We ran HSE12s on a (100)-oriented Al8Ru surface (I4/mmm) (thickness t = 12.6 Å) and found that its workfunction is 3.88 eV.